| formula | system | theory | remark | dimensionless Huang–Rhys coupling constant S for the defect relaxing in charge state +1 from its charge 0 geometry | effective vibrational energy ħΩ of the charge +1 state along the +1/0 configuration coordinate [meV] | dimensionless Huang–Rhys coupling constant S for the defect relaxing in charge state 0 from its charge +1 geometry | effective vibrational energy ħΩ of the charge 0 state along the +1/0 configuration coordinate [meV] | full width at half maximum of the emission band at 0 K for electron capture at charge +1 [eV] | 0 K emission peak width (FWHM) for capture of a VBM hole by the 0 charge state [eV] |
|---|---|---|---|---|---|---|---|---|---|
| low quartz (silica) | silicon-site phosphorus adjacent to silicon-site phosphorus, total magnetization (μB): 1 for q = +1, 0 for q = 0 | HSE06 hybrid DFT | one charge is never the lowest (negative U); one vibration describes it poorly; such values missed their lab check | 54 | 33 | 78 | 28 | 0.77 | 0.63 |